Computed values

crystal	symmetry	case	theory	remark	E_f [eV/atom]
TaWS3Se	Pm, No. 6	two-dimensional (2D) nanosheet, number of layers: 1	MACE-MPA-0 (machine-learned potential)	doubtful: it includes the strain energy of another functional's geometry	-0.88